Q: What does transition-state theory on rev-vdW-DF2//r2SCAN+rVV10 give for the reaction Hf(NMe2)4 → C8H23HfN4* + H* (by C-H scission; Hf(NMe2)4 = tetrakis(dimethylamido)hafnium) at a full inhibitor layer of aniline (bound by aniline → C6H6N* + ½ H2; 3.0 per nm²) on bare Rh(111) (0.99 nm² cell, gas at 10 Pa) (remark: not checked against measurements; its electronic state is in doubt; r2SCAN+rVV10's magnetism here may be an artefact; with estimated vibrations)?
A: The common logarithm of the forward reaction rate coefficient (per second, from the adsorbed state) at 250 °C is -0.7.